Computed values

Compound  Space group  System  Method  Remark  Calculated E_gap [eV]
Mn4FePtNi4  P4/m, tetragonal  -  HSE06  doubtful: it relaxed to a cell whose proportions differ from the given one's by over 8%  0.00
Ga3Cu3SeS5  P31m  -  HSE06  -  1.05
CrRh3  Pm-3m, cubic  +3.6% uniaxial strain along [111]  PBEsol  -  0.00
BaLaFeTaO6  I-4  -2.4% uniaxial strain along [100]  r2SCAN  -  0.00
Mg2SiS4  P-3m1, trigonal  -  HSE06  -  3.36
HfSnSe2Te2  C2/m, monoclinic  -  HSE06  -  0.00
Ti2Pd2AlSb  Ama2, orthorhombic  at 2.5 GPa  r2SCAN0  -  1.70
SnPt2STe4Se  Cm, monoclinic  -  revTPSS  -  0.00